SCAN run on Ti-Au compound Ti2Au (space group I4/mmm, #139), under 1.5 GPa (remark: doubtful) finished: DOS near E_F (about ±0.2 eV) = 0.420 states/eV per atom